{"compound": "ZrO2", "space_group": "C2/m", "system": "(001) surface, 13.0 Å film", "method": "HISS+SOC", "ionization potential (IP) [eV]": 9.81}
{"compound": "Sn3SbBi3", "space_group": "P-1, #2", "system": "aluminum dopant on a tin site (site 2 of 3), 8.33% Al", "method": "r2SCAN", "electronic density of states near the Fermi level (within about 0.4 eV) [states/eV per atom]": 0.491}
{"compound": "Ti8AlC4", "space_group": "C2/m, #12", "system": "neutral interstitial carbon, 26-atom cell", "method": "r2SCAN", "maximum host-atom displacement [angstrom]": 0.265}
{"compound": "SrRuSi3", "space_group": "I4mm", "system": "(100) surface, 8.4 Å film", "method": "HSEsol", "theoretical band gap E_g [eV]": 0.00}